Task: estimate the one-shot HSE06 on r2SCAN+rVV10 orbitals and geometries result for a free-standing (-111) film of 3 cation layers cut from monoclinic (P21/c) HfO2 (bare) (remark: this method missed its lab check; the k-mesh can miss a band edge).
Answer: ionisation energy (from the bulk band edge, mean of both faces) 8.00 eV

Q: What does HSE06 on r2SCAN+rVV10 geometries give for a free-standing (010) slab of polar orthorhombic (Pca21) ZrO2 with 6 cation layers (polar axis along c, each face with 1 extra O in peroxide form per 27 Å² surface cell) (remark: this method missed its lab check; the k-mesh can miss a band edge)?
A: The ionisation energy (from the bulk band edge, mean of both faces) is 8.45 eV.